SiGe(110)/Si(110) heterojunction by r2SCAN+rVV10 with HSE06 band edges → valence offset (film less substrate) 0.489 eV, conduction offset (film less substrate) 0.381 eV; vs measured: the interface of Si with Si0.5Ge0.5: valence band offset 0.24 eV (Si0.5Ge0.5's edge is the higher, film, strained, on Si0.75Ge0.25 buffer, error 60 meV, in situ x-ray photoemission), conduction band offset 60 meV (in size, film, 298 K, superlattice layers thicker than critical thickness, approximate, I-V transport)
Mo3B2(110)/Ru(10-11) by r2SCAN+rVV10 → work of separation 6.15 J/m², shortest distance across 2.47 Å, contact potential -0.137 eV
Zr2Si(001)/MgO(100) by r2SCAN+rVV10 (remark: this method failed a lab check: work of separation) → work of separation 1.50 J/m²
TaRu(101)/LiNbO3(11-20) by r2SCAN+rVV10 (remark: this method failed a lab check: work of separation) → work of separation 3.01 J/m²
GaAs(110)/In6S7(100) by r2SCAN+rVV10 → work of separation 0.827 J/m², shortest distance across 2.28 Å, interface dipole -0.351 eV
monoclinic BiVO4(110)/Nb2O5(001) by r2SCAN+rVV10 → work of separation 0.901 J/m², shortest distance across 2.02 Å, interface dipole -1.20 eV
Ag(111)/ZnAs(100) by r2SCAN+rVV10 (remark: this method failed a lab check: work of separation) → work of separation 1.16 J/m²
monoclinic BaMg3Ge2 in C2/m by DFT-r2SCAN → volume 24.6 Å³/atom
Ba2PbO4(001)/cubic CdSe(100) by r2SCAN+rVV10 → work of separation 0.821 J/m², shortest distance across 2.17 Å, interface dipole -1.77 eV
SnSe(010) (Cmcm)/SrHfO3(010) heterojunction by r2SCAN+rVV10 with HSE06 band edges → valence offset (film less substrate) 2.92 eV, conduction offset (film less substrate) -2.33 eV
IrAs3(100)/BaSnO3(100) by r2SCAN+rVV10 → work of separation 1.01 J/m², shortest distance across 1.83 Å, interface dipole 1.05 eV
MoO3(100)/SrMg2As2(0001) by r2SCAN+rVV10 → work of separation 1.07 J/m², shortest distance across 1.97 Å, interface dipole 2.69 eV
amorphous SiO2/HfO2 with an oxide layer of 75% Gd and 25% Zr by DFT-r2SCAN (remark: a learned potential made the glass) → threshold shift -0.244 V, added thickness 2.61 Å, energy per cation from its crystalline oxide -0.064 eV
hexagonal MoS2(0001)/AlInP2(112) [zincblende (110)] by r2SCAN+rVV10 → work of separation 0.266 J/m², shortest distance across 3.28 Å, interface dipole 0.0562 eV
ScAlN2(110) [wurtzite (10-10)]/CaO(100), lattice match 2 by r2SCAN+rVV10 → work of separation 1.41 J/m², shortest distance across 1.93 Å, interface dipole 1.41 eV
film of Mo(110) on AgAlTe2(110) by r2SCAN+rVV10 with HSE06 band edges (remark: this method failed a lab check: a barrier's change between two metals on one substrate) → electron barrier 0.777 eV, hole barrier 1.19 eV